First-principles data

HfF<sub>4</sub> (P4<sub>2</sub>/m); r2SCAN shifted to the HSE06 gap; ordinary refractive index at 589 nm 1.60; real part of the refractive index for E ∥ c at 589 nm 1.59
BiCdSe<sub>2</sub>Cl (C2/m); r2SCAN+rVV10 shifted to the HSE06 gap; n(589 nm) at 34° from c 2.98; refractive index for 589 nm light polarised at an angle of 32° to the a-axis 3.50; refractive index for 589 nm light polarised parallel to the b-axis 3.63
RbLaCdTe<sub>3</sub> (Cmcm); r2SCAN+rVV10 shifted to the HSE06 gap; n<sub>a</sub>(589 nm) 2.86; refractive index for 589 nm light polarised parallel to the b-axis 2.69; real part of the refractive index for E ∥ c at 589 nm 2.85
TlBiMgBr<sub>6</sub> (P-31c); r2SCAN+rVV10 shifted to the HSE06 gap; ordinary refractive index at 589 nm 2.20; real part of the refractive index for E ∥ c at 589 nm 2.16